Mn in Pm-3n, (110) slab, t_film = 8.5 Å by MEAM (force field) → specific surface energy 1.4 J/m²